Computed values

Formula	Space group	Functional	Result
ordered Cs0.375Rb0.125K0.5Cl	R-3m, no. 166	r²SCAN+rVV10	magnitude of the Rb quadrupole coupling constant 8.67 MHz; highest pure quadrupole resonance frequency of rubidium 4.34 MHz
SrMgTe2	R-3m	r²SCAN+rVV10	magnitude of the Mg quadrupole coupling constant 0.858 MHz; highest pure quadrupole resonance frequency of magnesium 0.257 MHz; Te-site Vzz -2.50 ×10²¹ V/m²; Te quadrupolar asymmetry parameter ηQ 0.00
Br4CeCl2K2	C2/m, no. 12	r²SCAN+rVV10	magnitude of the Cl quadrupole coupling constant 4.16 MHz; highest pure quadrupole resonance frequency of chlorine 2.16 MHz
diopside-type CaGe2MgO6	-	r²SCAN	magnitude of the Mg quadrupole coupling constant 0.788 MHz; highest pure quadrupole resonance frequency of magnesium 0.220 MHz; Ge-site Vzz -11.8 ×10²¹ V/m²; Ge quadrupolar asymmetry parameter ηQ 0.58; magnitude of the Ge quadrupole coupling constant 56.0 MHz; highest pure quadrupole resonance frequency of germanium 9.08 MHz